Relaxed structures from a DFT study of an ordered monolayer of the sulfonic acid C8H18O3S (R-SO3H → RSO3* + H*, R = octyl, H* on a surface anion) on bare MgO(100)

They can include metastable forms, forms that only their symmetry keeps from distorting, and reference structures, such as a clean host or a free molecule. Many lattices were held, and may come from another functional. Learned potentials proposed many of the starting structures, and made any amorphous part.

A slab (16 C, 36 H, 15 Mg, 21 O and 2 S atoms), relaxed in rev-vdW-DF2 with the first 10 atoms held:
90
Lattice="-5.9328 2.9664 0 -2.9664 -5.9328 0 0 0 36" pbc="T T F"
O -4.468 -4.457 1
Mg -5.951 -2.973 1.04
Mg -2.985 -2.973 1.04
O -7.435 -1.491 1
O -4.468 -1.491 1
O -1.502 -1.491 1
Mg -5.951 -0.007 1.04
Mg -2.985 -0.007 1.04
Mg -0.018 -0.007 1.04
O -4.468 1.476 1
Mg -4.462 -4.455 3.111
Mg -7.426 -1.484 3.092
Mg -1.491 -1.5 3.143
O -5.976 -0.02 3.137
O -2.966 0.007 3.124
O -2.963 -5.905 3.18
O -5.956 -2.97 3.182
O -2.991 -3.01 3.182
Mg -4.496 -1.482 3.158
Mg -4.47 1.469 3.159
O -4.507 -1.475 5.203
O -1.528 -1.47 5.162
Mg -3.046 -0.059 5.225
O -4.408 1.465 5.21
O -4.475 -4.535 5.349
Mg -2.967 -2.815 5.33
Mg -5.946 2.798 5.343
Mg -5.955 -2.975 5.402
O -7.464 -1.478 5.517
Mg -5.886 0.058 5.501
H -4.265 -4.417 6.317
H -7.542 -1.486 6.507
O -3.287 -3.211 7.306
O -5.926 2.826 7.378
O -5.702 -2.972 7.458
O -6.272 0.401 7.493
S -4.404 -2.647 8.139
S -6.236 1.664 8.277
O -4.227 -1.257 8.464
H -4.022 1.125 8.807
O -1.485 -1.058 9.081
H -4.696 -4.65 9.314
C -4.857 1.521 9.4
C -4.401 -3.632 9.621
H -2.287 -4.054 9.671
H -7.588 -3.378 9.704
H -5.202 -3.202 10.247
H -5.614 -0.322 10.229
C -3.061 -3.653 10.352
H -2.745 -2.628 10.609
C -5.179 0.623 10.595
H -3.162 -0.127 10.719
H -5.94 1.109 11.231
H -3.586 -5.516 11.315
C -3.911 0.322 11.397
C -3.183 -4.527 11.603
H -7.045 -2.194 11.692
H -3.474 1.271 11.767
H -4.553 -1.572 12.229
H -3.935 -4.083 12.286
C -7.806 -1.752 12.367
C -4.132 -0.612 12.587
H -2.097 -1.332 12.673
H -7.4 -0.769 12.672
H -4.891 -0.183 13.27
H -5.443 2.314 13.271
C -2.838 -0.876 13.359
C -7.982 -2.65 13.593
H -5.936 -3.347 13.717
H -2.399 0.092 13.669
H -2.808 -5.164 14.263
H -3.447 -2.736 14.291
C -6.701 -2.905 14.386
C -3.004 -1.767 14.59
H -6.903 0.475 14.632
H -6.278 -1.943 14.733
H -4.371 1.143 15.231
C -1.687 -2.015 15.327
H -3.732 -1.304 15.286
C -6.914 -3.831 15.585
H -1.238 -1.044 15.602
H -4.859 -4.546 15.734
H -2.278 -3.861 16.336
H -7.679 -3.391 16.253
C -5.634 -4.094 16.376
C -1.839 -2.879 16.579
H -5.217 -3.157 16.781
H -6.799 -0.092 17.066
H -2.843 1.154 17.221
H -2.5 -2.394 17.316

A slab (16 C, 36 H, 15 Mg, 21 O and 2 S atoms), relaxed in rev-vdW-DF2 with the first 10 atoms held:
90
Lattice="-5.9328 2.9664 0 -2.9664 -5.9328 0 0 0 36" pbc="T T F"
O -4.468 -4.457 1
Mg -5.951 -2.973 1.04
Mg -2.985 -2.973 1.04
O -7.435 -1.491 1
O -4.468 -1.491 1
O -1.502 -1.491 1
Mg -5.951 -0.007 1.04
Mg -2.985 -0.007 1.04
Mg -0.018 -0.007 1.04
O -4.468 1.476 1
Mg -4.484 -4.461 3.084
O -5.945 -3.004 3.141
Mg -4.489 -1.483 3.127
Mg -1.488 -1.49 3.108
O -5.964 0.026 3.135
O -2.987 -2.987 3.152
Mg -7.406 -1.485 3.16
O -2.946 -0.01 3.178
O -0.049 0.008 3.2
Mg -4.464 1.471 3.181
O -4.477 -1.529 5.105
Mg -2.989 -2.981 5.23
O -7.433 -1.432 5.211
Mg -8.774 -2.97 5.349
O -4.458 1.48 5.258
Mg -5.995 -2.878 5.42
O -1.533 -1.444 5.365
Mg -3.141 -0.031 5.387
O -4.538 -4.499 5.475
Mg -5.885 -0.075 5.467
H -1.45 -1.614 6.347
H -4.314 -4.481 6.443
O -3.138 -2.958 7.268
O -3.051 -5.832 7.383
O -5.475 -2.308 7.521
O -3.647 -0.583 7.487
O -6.28 0.667 7.63
S -4.068 -1.959 7.855
S -6.118 1.953 8.372
H -3.829 1.435 8.617
C -4.568 1.93 9.264
H -7.261 -2.94 9.367
O -1.219 -0.779 9.365
H -2.141 -3.33 9.464
C -3.9 -2.098 9.64
H -3.423 -1.157 9.937
H -3.587 -4.23 9.97
H -4.928 -2.141 10.032
C -3.042 -3.279 10.097
H -5.109 0.218 10.473
C -4.71 1.237 10.617
H -2.615 0.682 10.727
H -5.461 1.773 11.223
C -3.375 1.18 11.358
H -5.975 -3.722 11.525
H -6.775 -1.301 11.454
C -2.632 -3.062 11.555
H -2.108 -2.091 11.623
H -8.184 -2.157 12.109
C -7.655 -1.185 12.117
H -3.533 -2.98 12.195
H -3.877 -0.557 12.551
C -3.469 0.461 12.704
H -1.408 -0.182 12.769
C -2.121 0.367 13.416
H -4.198 0.984 13.355
H -4.666 -4.549 13.535
H -5.417 -2.111 13.544
C -7.186 -0.862 13.536
H -6.636 0.099 13.52
H -2.141 -3.66 14.177
H -6.862 -2.895 14.2
C -6.31 -1.936 14.176
H -2.611 -1.327 14.672
C -2.191 -0.309 14.783
H -6.082 1.959 14.87
H -2.902 0.244 15.428
H -3.352 -5.32 15.532
C -0.836 -0.396 15.486
C -5.861 -1.574 15.592
H -5.285 -0.631 15.559
H -4.136 -2.908 15.654
H -6.755 -1.365 16.21
C -5.027 -2.667 16.258
H -5.611 -3.596 16.37
H -1.379 -1.986 16.877
C -0.929 -0.981 16.894
H -4.679 -2.364 17.258
H -5.87 1.901 17.366
H -1.557 -0.346 17.542

A slab (16 C, 36 H, 15 Mg, 21 O and 2 S atoms), relaxed in rev-vdW-DF2 with the first 10 atoms held:
90
Lattice="-8.8991 5.9328 0 -2.9664 -2.9664 0 0 0 36" pbc="T T F"
O -4.468 -1.491 1
O -1.502 -1.491 1
Mg -5.951 -0.007 1.04
Mg -2.985 -0.007 1.04
Mg -0.018 -0.007 1.04
O -7.435 1.476 1
O -4.468 1.476 1
Mg -8.917 2.96 1.04
Mg -5.951 2.96 1.04
O -7.435 4.442 1
Mg -4.469 -1.48 3.128
O -5.925 -0.039 3.139
Mg -7.443 1.48 3.127
Mg -4.478 1.483 3.144
O -8.957 2.987 3.14
O -5.954 2.956 3.092
Mg -10.388 4.439 3.112
O -2.95 -0.03 3.223
O -0.037 0.021 3.229
Mg -7.429 4.429 3.153
O -7.444 1.473 5.186
O -4.51 1.492 5.17
Mg -5.954 2.953 5.213
O -7.419 4.384 5.178
O -4.373 -1.532 5.395
Mg -6.067 0.102 5.358
Mg -3.078 0.118 5.38
Mg -8.827 2.844 5.415
Mg -8.788 5.821 5.386
O -1.515 -1.436 5.456
H -4.53 -1.365 6.366
H -1.477 -1.422 6.447
O -5.845 -0.327 7.308
O -9.195 2.772 7.42
O -8.668 5.733 7.441
O -3.025 0.231 7.457
S -3.265 1.518 8.214
S -10.402 2.755 8.298
H -7.25 3.38 8.536
O -4.586 1.679 8.781
H -4.061 -1.585 9.045
C -7.336 4.215 9.246
O -10.425 3.845 9.256
C -5.033 -1.403 9.53
H -8.185 1.255 9.69
H -8.313 4.148 9.748
H -5.061 -0.354 9.867
H -2.451 -0.434 10.221
C -9.142 1.283 10.238
H -6.255 2.124 10.623
C -2.328 0.566 10.654
H -9.175 2.224 10.814
H -3.173 -2.472 11.037
H -3.261 0.825 11.183
C -6.244 3.062 11.203
H -7.093 0.043 11.609
C -1.141 0.538 11.625
H -7.195 3.106 11.767
H -10.099 4.352 11.994
H -4.064 -1.48 12.194
C -5.073 3.033 12.183
C -1.159 -0.649 12.588
H -5.121 0.905 12.562
H -8.021 1.009 12.763
H -7.92 5.263 12.883
C -5.114 1.846 13.145
H -2.082 -0.634 13.198
C -8.836 5.246 13.505
H -2.995 1.814 13.576
H -6.068 1.86 13.703
H -8.813 3.108 13.82
H -2.868 -2.728 14.112
C -3.95 1.817 14.135
C -8.789 4.031 14.431
H -4.007 -0.311 14.494
H -6.917 -0.214 14.726
H -6.649 4.034 14.702
C -3.983 0.622 15.087
H -9.703 4.006 15.054
C -7.556 4.007 15.334
H -1.843 0.523 15.524
H -4.93 0.639 15.657
H -7.491 1.853 15.701
H -7.531 4.934 15.934
C -2.806 0.57 16.061
C -7.483 2.799 16.268
H -2.868 -0.316 16.714
H -2.781 1.463 16.707
H -6.562 2.818 16.873
H -8.341 2.775 16.96

A slab (8 C, 18 H, 9 Mg, 12 O and 1 S atoms), relaxed in rev-vdW-DF2 with the first 6 atoms held:
48
Lattice="-5.9328 2.9664 0 -2.9664 -2.9664 0 0 0 36" pbc="T T F"
O -4.468 -1.491 1
O -1.502 -1.491 1
Mg -5.951 -0.007 1.04
Mg -2.985 -0.007 1.04
Mg -0.018 -0.007 1.04
O -4.468 1.476 1
Mg -4.47 -1.481 3.099
O -5.938 -0.022 3.149
Mg -1.504 -1.486 3.154
O -2.976 -0.008 3.171
O -0.036 0.013 3.151
Mg -4.459 1.467 3.151
O -1.518 -1.469 5.241
O -4.46 1.451 5.184
Mg -6.036 0.079 5.335
Mg -5.876 2.888 5.268
O -4.38 -1.547 5.39
Mg -2.967 -0.005 5.371
H -4.589 -1.308 6.342
O -5.751 -0.411 7.293
O -3.066 0.173 7.486
S -3.389 1.485 8.136
O -4.773 1.76 8.46
H -3.401 -1.553 9.072
H -1.156 -0.166 9.409
C -5.481 -1.467 9.698
C -4.089 -2.084 9.751
H -5.478 -0.4 9.977
H -3.2 0.975 10.386
H -7.389 0.893 10.776
H -5.148 2.281 11.074
C -3.579 -2.012 11.196
C -8.121 0.366 11.417
H -3.583 -0.956 11.536
H -1.332 0.432 11.858
H -5.551 0.369 12.541
H -6.293 -1.21 12.829
C -7.689 0.444 12.882
H -1.767 -1.465 13.213
C -6.31 -0.152 13.158
H -8.44 -0.074 13.51
H -3.746 -0.178 14.303
H -4.503 -1.752 14.622
C -5.902 -0.077 14.63
C -4.525 -0.684 14.897
H -5.914 0.98 14.955
H -6.663 -0.593 15.244
H -4.24 -0.605 15.958

A slab (8 C, 18 H, 9 Mg, 12 O and 1 S atoms), relaxed in rev-vdW-DF2 with the first 6 atoms held:
48
Lattice="-5.9328 2.9664 0 -2.9664 -2.9664 0 0 0 36" pbc="T T F"
O -4.468 -1.491 1
O -1.502 -1.491 1
Mg -5.951 -0.007 1.04
Mg -2.985 -0.007 1.04
Mg -0.018 -0.007 1.04
O -4.468 1.476 1
Mg -4.476 -1.48 3.056
O -5.924 -0.029 3.153
O -2.986 -0.004 3.176
O -0.045 0.019 3.164
Mg -7.417 1.459 3.169
Mg -4.468 1.48 3.193
O -1.561 -1.443 5.194
Mg -2.991 0.007 5.268
O -4.422 1.45 5.258
Mg -5.865 2.885 5.32
O -4.508 -1.439 5.635
Mg -6.043 0.094 5.596
H -4.272 -1.684 6.572
O -0.141 -0.049 7.318
O -6.199 0.504 7.633
S -6.559 1.831 8.214
O -2.025 -0.923 8.557
H -3.597 1.736 9.13
H -4.384 0.214 9.57
C -4.298 1.279 9.846
C -5.663 1.951 9.762
H -8.578 0.071 9.95
H -6.36 1.511 10.494
H -4.616 -1.671 10.86
H -2.407 -0.262 11.186
C -3.771 1.408 11.28
C -2.393 0.795 11.51
H -6.711 -0.488 11.569
H -4.495 0.935 11.973
H -2.784 -2.16 12.641
H -6.498 2.198 12.931
C -1.957 0.888 12.972
H -4.932 -1.017 13.292
C -0.581 0.29 13.256
H -2.709 0.38 13.607
H -6.921 0.258 14.426
C -3.147 -2.6 14.73
H -4.722 1.653 14.736
C -7.709 -0.245 15.011
H -3.16 -1.542 15.054
H -0.949 -0.146 15.339
H -7.436 -0.168 16.075

A slab (8 C, 18 H, 9 Mg, 12 O and 1 S atoms), relaxed in rev-vdW-DF2 with the first 6 atoms held:
48
Lattice="-5.9328 2.9664 0 -2.9664 -2.9664 0 0 0 36" pbc="T T F"
O -4.468 -1.491 1
O -1.502 -1.491 1
Mg -5.951 -0.007 1.04
Mg -2.985 -0.007 1.04
Mg -0.018 -0.007 1.04
O -4.468 1.476 1
Mg -1.515 -1.482 3.09
O -5.971 0.015 3.146
Mg -4.452 -1.495 3.161
O -2.963 -0.017 3.152
O -0.017 -0.016 3.178
Mg -4.462 1.473 3.153
O -4.438 -1.477 5.205
Mg -5.877 -0.072 5.23
O -4.481 1.494 5.237
Mg -0.026 -0.02 5.361
Mg -3.047 0.089 5.416
O -7.393 1.402 5.39
H -1.638 -1.457 6.362
O -2.547 -0.067 7.416
O -0.119 0.014 7.422
S -1.327 -0.052 8.298
H -4.427 -0.693 8.58
O -1.274 -1.181 9.205
C -4.433 -1.54 9.281
H -3.614 1.411 9.523
H -3.497 -1.509 9.862
C -5.68 -1.548 10.162
H -5.598 0.588 10.446
H -2.734 0.5 10.775
H -7.872 -0.253 11.128
C -5.72 -0.313 11.066
H -4.865 -0.341 11.768
C -7.03 -0.191 11.843
H -1.126 -1.009 11.921
H -4.177 1.914 12.529
C -7.144 1.114 12.63
H -3.37 -1.858 12.734
H -6.287 1.208 13.323
C -2.513 -1.724 13.42
H -2.58 0.431 13.401
C -2.65 -0.385 14.144
H -2.582 -2.55 14.153
H -4.83 -0.343 14.299
H -1.785 -0.25 14.818
C -3.943 -0.231 14.943
H -4 0.762 15.421
H -4.016 -0.991 15.739

A slab (16 C, 36 H, 21 Mg, 27 O and 2 S atoms), relaxed in rev-vdW-DF2 with the first 14 atoms held:
102
Lattice="-8.8991 2.9664 0 -2.9664 -5.9328 0 0 0 36" pbc="T T F"
O -4.468 -4.457 1
Mg -8.917 -2.973 1.04
Mg -5.951 -2.973 1.04
Mg -2.985 -2.973 1.04
O -10.401 -1.491 1
O -7.435 -1.491 1
O -4.468 -1.491 1
O -1.502 -1.491 1
Mg -8.917 -0.007 1.04
Mg -5.951 -0.007 1.04
Mg -2.985 -0.007 1.04
Mg -0.018 -0.007 1.04
O -7.435 1.476 1
O -4.468 1.476 1
Mg -4.447 -4.453 3.094
O -3.008 -2.989 3.148
Mg -7.454 -1.502 3.138
Mg -1.495 -1.496 3.128
O -8.913 -0.013 3.118
O -5.93 -0.001 3.135
Mg -4.471 1.489 3.101
O -2.995 -5.918 3.161
O -8.907 -2.988 3.168
O -5.95 -3.007 3.2
Mg -10.425 -1.489 3.182
Mg -4.456 -1.516 3.157
O -2.982 0.037 3.175
Mg -7.438 1.497 3.152
O -1.467 -1.484 5.129
O -7.47 -1.469 5.219
O -4.477 -1.476 5.224
Mg -6.016 -0.055 5.191
Mg -8.923 0.003 5.215
O -10.427 -1.483 5.297
Mg -2.989 -0.141 5.262
O -7.384 1.446 5.255
Mg -8.989 -2.888 5.398
Mg -5.943 -2.82 5.384
O -4.416 1.421 5.356
Mg -8.852 2.855 5.449
Mg -2.875 -2.913 5.504
O -4.428 -4.401 5.55
H -7.53 -4.404 6.333
H -4.661 -4.547 6.502
O -2.808 -0.031 7.318
O -8.484 -3.282 7.442
O -6.084 -2.824 7.473
O -2.308 -2.416 7.649
O -0.468 -0.724 7.558
H -7.617 -0.537 7.802
S -1.873 -1.028 7.929
S -7.331 -2.827 8.295
C -7.704 -1.126 8.731
H -8.767 -1.141 9.028
H -4.798 -4.534 9.302
H -7.096 1.517 9.383
O -7.206 -3.585 9.52
H -5.76 -0.566 9.514
C -2.013 -0.716 9.679
C -6.815 -0.579 9.846
H -3.299 -5.303 9.866
H -3.093 -0.772 9.893
C -4.393 -5.276 10.01
H -1.504 -1.545 10.198
C -7.247 0.836 10.24
H -8.336 0.833 10.446
H -6.876 -1.255 10.717
H -9.674 -2.501 10.844
H -4.663 -2.725 10.946
H -5.423 1.312 11.29
C -4.734 -4.821 11.428
H -3.121 -3.381 11.524
C -6.51 1.378 11.465
H -5.831 -4.837 11.562
C -4.216 -3.408 11.693
C -9.845 -3.1 11.76
H -10.931 -3.03 11.972
H -9.245 -0.427 12.249
H -1.346 0.408 12.171
H -6.738 0.749 12.347
H -4.491 -0.794 12.602
H -7.983 -2.547 12.71
C -9.069 -2.475 12.918
C -4.526 -2.898 13.099
H -2.94 -1.426 13.169
C -9.444 -1.012 13.168
H -5.618 -2.943 13.271
C -4.033 -1.474 13.346
H -10.533 -0.945 13.345
H -4.073 -3.578 13.848
H -9.245 -3.06 13.842
H -7.608 -0.423 14.191
H -4.394 1.16 14.232
C -8.699 -0.384 14.345
H -8.979 0.672 14.488
C -4.337 -0.958 14.753
H -2.816 0.606 14.825
H -5.422 -1.055 14.945
C -3.904 0.494 14.961
H -8.919 -0.922 15.283
H -3.838 -1.609 15.495
H -4.155 0.856 15.969

A slab (16 C, 36 H, 21 Mg, 27 O and 2 S atoms), relaxed in rev-vdW-DF2 with the first 14 atoms held:
102
Lattice="-8.8991 2.9664 0 -2.9664 -5.9328 0 0 0 36" pbc="T T F"
O -4.468 -4.457 1
Mg -8.917 -2.973 1.04
Mg -5.951 -2.973 1.04
Mg -2.985 -2.973 1.04
O -10.401 -1.491 1
O -7.435 -1.491 1
O -4.468 -1.491 1
O -1.502 -1.491 1
Mg -8.917 -0.007 1.04
Mg -5.951 -0.007 1.04
Mg -2.985 -0.007 1.04
Mg -0.018 -0.007 1.04
O -7.435 1.476 1
O -4.468 1.476 1
Mg -4.449 -4.453 3.099
Mg -7.454 -1.502 3.138
Mg -1.492 -1.494 3.127
O -8.913 -0.013 3.118
O -5.93 -0.002 3.134
Mg -4.471 1.489 3.1
O -2.994 -5.917 3.16
O -8.907 -2.988 3.166
O -5.95 -3.006 3.199
O -3.008 -2.988 3.153
Mg -10.423 -1.49 3.18
Mg -4.457 -1.514 3.156
O -2.982 0.036 3.174
Mg -7.437 1.497 3.152
O -1.466 -1.484 5.129
O -7.47 -1.47 5.221
O -4.476 -1.477 5.226
Mg -6.017 -0.055 5.19
Mg -8.922 0.004 5.217
O -10.425 -1.481 5.295
Mg -2.988 -0.141 5.264
O -7.383 1.445 5.251
O -4.414 1.419 5.349
Mg -8.989 -2.89 5.398
Mg -5.944 -2.82 5.384
Mg -8.849 2.857 5.45
O -4.428 -4.396 5.533
Mg -2.874 -2.911 5.479
H -7.534 -4.407 6.325
H -4.654 -4.544 6.487
O -2.795 -0.018 7.315
O -8.488 -3.314 7.439
O -6.09 -2.84 7.472
O -0.438 -0.661 7.533
O -2.241 -2.385 7.684
S -1.833 -0.986 7.932
H -7.653 -0.58 7.853
S -7.334 -2.872 8.298
C -7.717 -1.186 8.773
H -8.775 -1.218 9.089
H -4.725 -4.461 9.235
O -7.202 -3.66 9.504
H -5.766 -0.612 9.529
H -7.153 1.447 9.456
C -1.94 -0.632 9.676
H -3.226 -5.216 9.818
H -3.016 -0.687 9.913
C -6.814 -0.648 9.881
C -4.319 -5.183 9.964
H -1.416 -1.445 10.205
C -7.263 0.751 10.308
H -8.345 0.719 10.548
H -6.848 -1.341 10.741
H -4.518 -2.603 10.82
H -9.744 -2.579 10.935
H -5.422 1.27 11.307
C -4.655 -4.682 11.367
H -5.752 -4.672 11.496
H -3.009 -3.279 11.456
C -6.504 1.298 11.518
C -4.108 -3.274 11.599
C -9.88 -3.199 11.844
H -4.249 -5.373 12.131
H -10.963 -3.168 12.075
H -9.355 -0.519 12.35
H -6.684 0.648 12.396
H -4.218 -0.63 12.463
H -8.02 -2.601 12.771
C -4.443 -2.719 12.981
C -9.104 -2.565 12.997
H -5.544 -2.683 13.101
H -2.758 -1.369 13.137
C -3.861 -1.332 13.242
C -9.517 -1.117 13.269
H -10.605 -1.082 13.465
H -4.079 -3.419 13.759
H -9.246 -3.166 13.917
H -4.005 1.333 14.122
H -7.678 -0.49 14.261
C -8.766 -0.477 14.435
C -4.22 -0.778 14.621
H -9.068 0.573 14.585
H -5.321 -0.751 14.723
H -2.544 0.605 14.823
C -3.646 0.615 14.876
H -3.861 -1.48 15.397
H -8.958 -1.02 15.375
H -3.93 0.999 15.868

A slab (16 C, 36 H, 21 Mg, 27 O and 2 S atoms), relaxed in rev-vdW-DF2 with the first 14 atoms held:
102
Lattice="-8.8991 2.9664 0 -2.9664 -5.9328 0 0 0 36" pbc="T T F"
O -4.468 -4.457 1
Mg -8.917 -2.973 1.04
Mg -5.951 -2.973 1.04
Mg -2.985 -2.973 1.04
O -10.401 -1.491 1
O -7.435 -1.491 1
O -4.468 -1.491 1
O -1.502 -1.491 1
Mg -8.917 -0.007 1.04
Mg -5.951 -0.007 1.04
Mg -2.985 -0.007 1.04
Mg -0.018 -0.007 1.04
O -7.435 1.476 1
O -4.468 1.476 1
O -3.014 -2.959 3.147
Mg -7.446 -1.493 3.101
Mg -4.455 -1.487 3.08
Mg -1.511 -1.489 3.129
O -8.894 -0.03 3.146
O -3.014 -0.01 3.141
O -0.01 -0.003 3.115
Mg -4.467 -4.46 3.156
O -8.892 -2.971 3.161
O -5.945 -2.923 3.214
Mg -10.389 -1.486 3.154
O -5.954 -0.053 3.207
Mg -7.449 1.472 3.155
Mg -4.457 1.477 3.169
O -1.545 -1.474 5.123
O -4.424 -4.446 5.223
O -10.367 -1.507 5.221
Mg -0.026 -0.007 5.242
O -7.469 1.472 5.241
O -4.464 1.465 5.201
Mg -2.908 -3.066 5.324
Mg -9.025 -3.016 5.344
Mg -5.944 0.132 5.327
Mg -5.942 -3.118 5.398
Mg -2.869 0.034 5.416
Mg -9.007 0.098 5.393
O -7.387 -1.404 5.513
O -4.528 -1.45 5.591
H -7.571 -1.6 6.467
H -4.375 -1.585 6.56
O -8.65 -2.869 7.415
O -2.892 -2.746 7.411
O -6.253 -3.344 7.498
O -9.349 0.583 7.518
O -2.032 -0.452 7.607
S -1.788 -1.876 7.91
S -7.588 -3.72 8.043
O -4.951 0.789 8.015
H -7.651 -1.088 9.206
H -6.023 -1.66 9.608
C -7.549 -3.185 9.748
C -1.847 -2.059 9.685
H -4.634 -5.128 9.849
H -1.616 -3.125 9.847
H -8.856 1.953 9.841
C -7.086 -1.737 9.899
H -2.898 -1.88 9.966
H -8.578 -3.333 10.115
H -6.886 -3.893 10.273
C -0.885 -1.133 10.431
C -1.473 0.237 10.777
H -7.065 0.85 10.817
H -2.567 -4.693 11.195
H -4.402 -2.958 11.337
C -7.28 -1.237 11.332
H -2.453 0.088 11.274
H -5.581 0.096 11.396
H -9.489 1.328 11.369
H -8.363 -1.209 11.566
C -6.673 0.144 11.571
C -3.525 -4.903 11.71
H -6.837 -1.958 12.047
C -4.138 -3.594 12.205
H -9.619 -3.168 12.496
H -3.264 -5.53 12.586
H -2.258 -2.616 12.645
H -5.094 -3.815 12.722
H -4.087 -0.879 12.768
C -6.952 0.677 12.976
H -8.048 0.747 13.128
H -8.187 -3.969 13.156
C -3.222 -2.819 13.152
C -6.322 2.037 13.261
C -3.818 -1.499 13.642
H -6.595 -0.055 13.725
H -2.975 -3.457 14.024
H -1.932 -0.476 14.035
H -4.766 -1.705 14.173
H -9.325 -1.239 14.202
C -9.63 -3.353 14.65
C -2.875 -0.715 14.555
H -10.73 -3.277 14.745
H -7.894 -2.051 14.872
C -8.994 -1.994 14.935
H -3.326 0.234 14.886
H -6.344 1.848 15.414
H -2.618 -1.297 15.455
H -9.254 -1.623 15.939

A slab (16 C, 36 H, 21 Mg, 27 O and 2 S atoms), relaxed in rev-vdW-DF2 with the first 14 atoms held:
102
Lattice="-8.8991 2.9664 0 -2.9664 -5.9328 0 0 0 36" pbc="T T F"
O -4.468 -4.457 1
Mg -8.917 -2.973 1.04
Mg -5.951 -2.973 1.04
Mg -2.985 -2.973 1.04
O -10.401 -1.491 1
O -7.435 -1.491 1
O -4.468 -1.491 1
O -1.502 -1.491 1
Mg -8.917 -0.007 1.04
Mg -5.951 -0.007 1.04
Mg -2.985 -0.007 1.04
Mg -0.018 -0.007 1.04
O -7.435 1.476 1
O -4.468 1.476 1
Mg -4.452 -4.461 3.087
Mg -7.448 -1.488 3.13
Mg -1.487 -1.491 3.133
O -8.919 -0.006 3.115
Mg -4.487 1.478 3.083
O -2.998 -5.916 3.157
O -8.903 -2.998 3.152
O -5.947 -3.023 3.19
O -3.015 -2.983 3.157
Mg -10.407 -1.498 3.17
Mg -4.469 -1.485 3.17
O -5.92 0.003 3.156
O -2.989 0.042 3.195
Mg -7.42 1.479 3.171
O -7.468 -1.508 5.13
O -1.477 -1.485 5.146
O -4.465 -1.488 5.243
Mg -8.917 -0.005 5.246
O -7.391 1.465 5.25
Mg -5.938 -2.836 5.293
O -10.439 -1.473 5.261
Mg -2.995 -0.145 5.316
Mg -8.987 -2.877 5.418
Mg -2.886 -2.92 5.355
Mg -6.063 -0.064 5.416
Mg -8.843 2.865 5.4
O -4.462 -4.404 5.5
O -4.47 1.434 5.546
H -4.608 -4.519 6.471
H -7.288 -4.401 6.517
O -6.107 -2.867 7.408
O -2.734 0.002 7.432
O -8.503 -2.383 7.539
O -0.341 -0.513 7.465
O -6.816 -0.518 7.597
O -2.032 -2.323 7.826
S -7.147 -1.921 7.915
S -1.675 -0.909 7.979
H -3.009 -5.004 9.443
H -4.631 -4.322 9.614
H -5.074 -1.279 9.616
C -7.097 -2.07 9.695
C -1.573 -0.554 9.731
H -7.091 -3.157 9.871
C -3.953 -5.103 10.005
H -8.062 -1.67 10.046
H -6.565 0.695 10.029
H -0.929 -1.352 10.138
H -2.59 -0.686 10.137
C -5.908 -1.349 10.338
C -6.277 0.038 10.871
H -4.306 0.929 11.03
H -1.907 -3.684 11.219
H -5.54 -1.966 11.177
H -3.393 -2.74 11.325
C -3.68 -4.881 11.495
H -7.174 -0.062 11.515
H -8.975 -3.258 11.713
C -5.16 0.683 11.691
C -2.871 -3.612 11.761
H -3.122 -5.749 11.897
H -4.633 -4.844 12.059
C -8.581 -3.996 12.439
H -4.769 -0.052 12.423
H -6.596 -3.157 12.64
H -9.702 0.756 12.949
H -2.263 -1.23 13.129
H -6.468 1.673 13.095
C -2.607 -3.367 13.245
H -8.28 -1.347 13.17
C -7.479 -3.35 13.279
C -1.751 -2.132 13.519
H -11.01 -1.289 13.677
H -3.573 -3.268 13.781
C -7.908 -2.042 13.947
H -7.14 -4.066 14.053
H -5.92 -1.156 14.087
H -8.768 -2.239 14.613
C -6.783 -1.375 14.738
H -8.498 2.186 14.717
H -1.056 0.215 14.924
C -1.429 -1.934 15
H -7.11 -0.425 15.191
C -0.556 -0.708 15.263
H -9.824 0.126 15.383
H -6.427 -2.03 15.549
H -2.374 -1.848 15.568
H -0.324 -0.592 16.333
